Computed values

formula, system, functional, remark, result
amorphous gallium-zinc oxide (1:2 Ga:Zn), "O atom (bonded to 1 Ga and 3 Zn; 3.53 Å from the defect) at an O vacancy (charge 0; the missing O was bonded to 1 Ga and 2 Zn; nearest metals Ga at 1.5 Å, Zn at 1.5 Å, Zn at 2.1 Å, Ga at 3.2 Å and Zn at 3.4 Å)", HSE06 on r2SCAN geometries, such values missed their lab check; a learned potential made the glass, ¹⁷O QCC (C_Q) 3.51 MHz
"hydrogenated amorphous silicon, with 10% H (modelled as H12Si108)", "reaction Si-Si + HCl → Si-Cl + H-Si of one molecule with one Si-Si bond, at one 2.29 Å bond picked as typical, with the attacked Si bonded to 1 H and 3 Si, and the leaving Si to 4 Si at angles of 103°, 113° and 123° to the bond", rev-vdW-DF2 on r2SCAN+rVV10 geometries, the same calculation in r2SCAN+rVV10 missed its lab check on reaction energies; a learned potential made the glass; other bonds change too; some cells of the glass have a lower form; the attacked bond doesn't fully break, E(product) − E(empty glass) − E(free molecule) 0.57 eV
Si(001)-2×1 surface without adsorbates, "band of the antisymmetric Si-Cl stretch of Cl bonded to Si (2 modes per cell) at the reacting site after the step SiHCl3(g) → SiCl3* + H* (at the two atoms of one dimer (bare Si and bare Ge)), simulation cell of 2.4 nm²", DFT (PBEsol), the product may have lower forms, intensity-weighted mean harmonic frequency 558 cm-1
Si occupying one C site near the interface between (1-100)-oriented 4H-SiC and its SiO2 overlayer, "in 4H-SiC, d = 1.0 Å from interface 2, site CN = 4 (Si)", TASK, one site in one model; the same calculation in HSE06 missed its lab check, thermodynamic transition level ε(+1/0) relative to the 4H-SiC valence band maximum 0.20 eV